Calculated properties

BaTb2O4 (space group Pnma)
functional: r²SCAN
main component V_zz of the EFG tensor at Ba: -9.41 ×10²¹ V/m²
quadrupole asymmetry parameter for barium: 0.22
magnitude of C_Q(Ba): 53.7 MHz
highest ν_NQR(Ba): 27.1 MHz

Ba2CaSnSe4 (space group P2/m, monoclinic)
functional: r2SCAN+rVV10
density of states effective mass for electrons: 0.75 m₀
effective density of states in the conduction band at 300 K: 1.6e+19 cm^-3
ΔE to next CB: 0.00 eV
hole effective mass m_h*: 0.69 m₀
density of states effective mass of holes: 1.0 m₀
VB effective density of states at 300 K: 2.7e+19 cm^-3

mixed-valence perovskite CsAuBr3
functional: r2SCAN+rVV10
mean Bader charge on cesium atoms: 0.87 e
mean Bader charge on gold atoms: 0.38 e
mean Bader charge on bromine atoms: -0.42 e

Fe(H3PO4)2(H2PO4)2 (space group P-1, triclinic)
functional: r2SCAN+U+rVV10
paramagnetic Curie–Weiss temperature: -2.6 K

BaCaZn3 (space group Cmcm, orthorhombic)
functional: r²SCAN
unscreened plasma energy of the conduction electrons: 4.00 eV
smallest principal Drude plasma energy ħω_p: 3.36 eV
energy of the lowest plasmon mode: 9.59 eV
plasmonic figure of merit −ε′/ε″ at 633 nm: 1.6
solar absorptance at zero transmittance: 29 %
T_vis of a 10 nm film: 47 %

Ba8RhAu4 (space group R-3m, rhombohedral)
functional: r²SCAN
shear modulus: 8.0 GPa
Young's modulus E: 20.8 GPa
Poisson's coefficient ν: 0.30
density: 5.85 g cm⁻³
bulk modulus: 17.5 GPa
A^U: 0.19

Tl3Mn3VS8 (space group R-3m)
functional: r²SCAN
shortest Mn–S bond length: 2.43 Å
shortest V–S bond length: 2.43 Å
shortest Tl–S bond length: 3.12 Å

Na3Cd2UO6 (space group C2/m, monoclinic)
functional: r2SCAN+U
conduction-band effective mass at 9° from the a axis: 0.58 m₀
electron effective mass along b: 0.59 m₀
electron effective mass at 9° from the normal to the ab plane: 0.72 m₀

TaSb2 (space group I4/mcm, tetragonal)
functional: r²SCAN
average volume per atom: 22 Å3/atom

BaCu3In3 (space group Pmmn)
functional: r²SCAN
formation energy: -0.2 eV per atom

NiIr8 (space group I4/mmm, tetragonal)
functional: r²SCAN
unscreened plasma energy of the conduction electrons: 6.09 eV
smallest principal Drude plasma energy ħω_p: 6.00 eV
plasmonic figure of merit −ε′/ε″ at 633 nm: 0.66
solar absorptance at zero transmittance: 20 %
T_vis of a 10 nm film: 9 %
hyperbolic spectral bandwidth Δ(ħω): 0.00 eV

Y3PtIn3Ge2 (space group P-62m)
functional: r²SCAN
average volume per atom: 22 Å3/atom